Within PBEsol, B2PAs in P-4m2 (at 12 GPa) is found to have a calculated energy gap of 0.8 eV.
dipotassium diselenide in Immm was studied in BEEF-vdW, where its calculated energy gap equals 1.0 eV.
Within PBEsol, Br$_{4}$I$_{2}$Na$_{2}$Te in I4/m is found to have a calculated energy gap of 1.3 eV.
ZrPd3Au2 in Cmmm was studied in LAK, where its calculated energy gap equals 0.0 eV.
Within rSCAN, the titanium vanadium nitride Ti$_{2}$V$_{2}$N$_{3}$ in C2/m is found to have a calculated energy gap of 0.0 eV.
Ga$_{3}$In$_{2}$P$_{2}$Sb$_{3}$ in R3m (fixed In$_{2}$Ga$_{3}$P$_{2}$As$_{3}$ cell) was studied in r2SCAN, where its calculated energy gap equals 0.0 eV.
Within HSE06, BeSe$_{2}$Te$_{2}$Zn$_{3}$ in Pmm2 (pressure: 3 GPa) is found to have a calculated energy gap of 2.5 eV.
the Pt-Pd-Ni compound PtPdNi$_{4}$ in F$\bar{4}$3m (fixed MnPdNi$_{4}$ cell) was studied in HSE06, where its calculated energy gap equals 0.0 eV.
Within r2SCAN, CaZr2Ni2 in I4/mmm is found to have a calculated energy gap of 0.0 eV.
CuCoPd2As2 in P-4m2 was studied in HISS (remark: doubtful: the cell isn't fully relaxed), where its calculated energy gap equals 0.0 eV.
Within vdW-DF-cx, the magnesium cadmium sulfide Mg$_{2}$Cd$_{5}$S$_{7}$ in R3m is found to have a calculated energy gap of 1.5 eV.
Ti3SiN2 in P63/mmc was studied in HSE06, where its calculated energy gap equals 0.0 eV.